Compound  System  Functional  Remark  Nearest-neighbor Zn-As distance (charge state 0) [angstrom]
luzonite-type Ga0.75Al0.25As  Zn interstitial, ordered alloy  hybrid DFT (HSE06)  the guest may have taken a host atom's site  2.35